1. sodium thallium niobium selenide NaTl₂NbSe₄ [I4̄2m]: AM05 (remark: doubtful) mean electron mass 0.86 electron masses
2. gold lead chloride AuPbCl₃ [Pm]: TASK (remark: doubtful) mean electron mass 1.66 electron masses
3. CsClF₂ [C2/m]: DFT-r2SCAN mean electron mass 1.58 electron masses
4. NaCd2AlSe3S [Cm]: DFT-PBEsol mean electron mass 0.15 electron masses